Calculated properties

Crystal  Symmetry  Functional  Remark  Mean electron effective mass [electron masses]
monoclinic C<sub>2</sub>N<sub>2</sub>O<sub>6</sub>S<sub>2</sub>  C2/c, #15  optB88-vdW  doubtful  4.14
triclinic AsHLi<sub>2</sub>S<sub>4</sub>  P1, #1  PBEsol  doubtful  1.03